Tl4VCl7 (C2/m, No. 12) by hybrid DFT (HSE06) → calculated energy band gap 2.1 eV
RbGaCl4 (Pnma, No. 62) by hybrid DFT (HSE06) → calculated energy band gap 6.1 eV
monoclinic ZnWO4 by hybrid DFT (HSE06) → calculated energy band gap 4.4 eV
Ni8PdPt6 (C2/m, No. 12) by hybrid DFT (HSE06) → calculated energy band gap 0.0 eV
Ni2In-type MnPtGa by DFT (r2SCAN) → calculated energy band gap 0.0 eV
SrSn2As2 (R-3m, No. 166) by hybrid DFT (HSE06) → calculated energy band gap 0.0 eV
RaSn2O2(OH)2 (P21/m) by hybrid DFT (HSE06) → calculated energy band gap 2.7 eV
RbFeRuAs2 (I-4m2, No. 119) by hybrid DFT (HSE06) → calculated energy band gap 0.0 eV